Calculated properties

compound; case; functional; remark; ⁷¹Ga quadrupole coupling constant (C_Q) [MHz]
a-InGaZnO4 (low density, 4.75 g/cc); Ga atom (bonded to 4 O at 1.81 to 1.93 Å), non-defective cell, melt-quench realization 1; r2SCAN with semicore states; "such values missed their lab check; a learned potential made the glass"; 19.8